Calculated properties

formula	space group	theory	shear modulus [GPa]	Young's modulus [GPa]
Mn3Co2Si	Fd-3m	r²SCAN	100	244